DFT results

Q: What does AM05 give for GaAsS4 (space group I-4)?
A: The volume is 24.5 Å³/atom.